clean p(2×2)-reconstructed Si(100) surface with asymmetric dimers, band of the symmetric C-H stretch of CH3 bonded to N (2 modes per cell) at the reacting site after the step SiMe3(NMe2) → SiMe3* + NMe2*, 1.2 nm² supercell
functional: r2SCAN+rVV10
remark: the product may have lower forms
minimum harmonic wavenumber among the band's modes: 2945 cm^-1
max. harmonic freq. in the band: 2954 cm^-1
band position in the harmonic approximation with the electric vector perpendicular to the surface: 2954 cm^-1
harmonic vibrational frequency (E ∥ surface): 2947 cm^-1

amorphous SiO2 with a surface OH density of 4.1 nm⁻², band of the antisymmetric C-H stretch of CH3 bonded to N (mixed with the symmetric C-H stretch of CH3 bonded to C; 7 modes per cell) at the reacting site after the step O-H* + Hf(NEtMe)4 → O-Hf(NEtMe)3* + HNEtMe, 1.5 nm² supercell
functional: r2SCAN+rVV10
remark: such values missed their lab check in r2SCAN+rVV10; one small patch, and a learned potential made the glass; the product may have lower forms
minimum harmonic wavenumber among the band's modes: 3001 cm^-1
max. harmonic freq. in the band: 3080 cm^-1